## SrMg2O3 in Immm
r2SCAN results
nearest-neighbour Mg–O distance: 2.00 Å
nearest-neighbour Sr–O distance: 2.66 Å